First-principles data

InP (indium phosphide) (F-43m, #216), Si substituting for P at the In core of the Lomer edge dislocation, Burgers vector 1/2⟨110⟩, line along ⟨110⟩, glide plane (001), core structure: 5/7 ring, one defect per 16.7 Å of line; r²SCAN (remark: not checked against measurements; the crystal between the cell's cores is strongly sheared); bulk defect level (0/-1) above Ev: 0.08 eV
CdTe (cadmium telluride) (F-43m, #216), V_Te defect at the 30° Shockley partial with Cd core, Burgers vector 1/6⟨112⟩, line along ⟨110⟩, glide plane (111), core structure: glide set, unreconstructed, one defect per 18.5 Å of line; r²SCAN (remark: not checked against measurements); charge transition level ε(0/-2) at the dislocation core, relative to the bulk VBM: 1.00 eV; bulk defect level (+2/0) above Ev: 0.78 eV
AlSb (aluminum antimonide) (F-43m, #216), interstitial H at the core of the 30° Shockley partial dislocation with Sb core atoms, Burgers vector 1/6⟨112⟩, line along ⟨110⟩, glide plane (111), core structure: glide set, with its core atoms paired along the line, one defect per 17.5 Å of line; HSE06 on r2SCAN geometries (remark: not checked against measurements; includes the potential of a charged line, which depends on the cell); charge transition level ε(+1/0) at the dislocation core, relative to the bulk VBM: 0.24 eV; charge transition level ε(0/-1) at the dislocation core, relative to the bulk VBM: 0.28 eV
Si (silicon) (Fd-3m, #227), Cu substituting for Si at the 30° Shockley partial, Burgers vector 1/6⟨112⟩, line along ⟨110⟩, glide plane (111), core structure: glide set, with its core atoms paired along the line, one defect per 15.4 Å of line; r²SCAN (remark: not checked against measurements); charge transition level ε(0/-1) at the dislocation core, relative to the bulk VBM: 0.20 eV; bulk defect level (+1/0) above Ev: 0.09 eV; bulk defect level (0/-1) above Ev: 0.30 eV; bulk defect level (-1/-2) above Ev: 0.74 eV